DFT results

SnSi3O8 (space group P3m1); r²SCAN (remark: doubtful: it includes the strain energy of another functional's geometry); formation energy -2.6 eV per atom
Hg2ZnTe3 (space group C2), +1% equibiaxial strain in (001); Stillinger-Weber (force field) (remark: doubtful: it relaxed to a cell whose proportions differ from the given one's by over 8%); mean in-plane stress, positive in tension 0.226 GPa
LiAgPbN2 (space group P-4m2); PET-OMat-S (machine-learned potential); bulk modulus 70 GPa
ScSb (scandium monoantimonide) (space group Fm-3m), lattice fixed to that of ScSe; MACE-MPA-0 (machine-learned potential); shear modulus (Hill average) 58.51 GPa; Young's modulus (Hill average) 155.6 GPa; elastic constant C11 380.4 GPa; elastic constant C12 38.80 GPa; elastic constant C44 22.87 GPa; Poisson's ratio (Hill average) 0.330
HfMoN2 (space group P-3m1); MACE-MPA-0 (machine-learned potential) (remark: without LO-TO splitting); highest zone-center phonon frequency 471 cm⁻¹
GeSn5N8 (space group F-43m), uniaxially strained by +1.5% along [001]; SCAN; mean electron effective mass 0.11 electron masses
TaRu3O8 (space group Cmmm); PBE; density 7.667 g/cm³; mean distance to the nearest neighbour 1.975 Å; lattice constant a 6.610 Å; lattice constant b 6.729 Å; lattice constant c 5.962 Å; mean distance from the Ta site to its 6 nearest neighbours 2.011 Å
HfNbCN (space group P3m1); PBEsol; density of states within about 0.2 eV of the Fermi level 0.650 states/eV per atom; mean Fermi velocity 3.037 10⁵ m/s